DFT results

r2SCANh predicts that Sc3BiO (space group Pm-3m) has a formation energy of -1.42 eV per atom.
r2SCAN+U predicts that PbTi2O6 (space group #12) has a formation energy of -2.54 eV per atom.
r²SCAN gives ScFeB4 (space group #55) a formation energy of -0.64 eV per atom.
r²SCAN predicts that cubic Zr2C (space group #227) has a formation energy of -0.74 eV per atom.
r²SCAN gives Mg2Al2Ti5O15 (space group #12) a formation energy of -3.21 eV per atom.
r²SCAN predicts that Zr6N5 (space group #12) has a formation energy of -1.80 eV per atom.
r²SCAN predicts that Sc4TiN5 (space group #139) has a formation energy of -2.12 eV per atom.
B3LYP predicts that Ba7NiTa16O48 (space group Cm) has a formation energy of -3.22 eV per atom.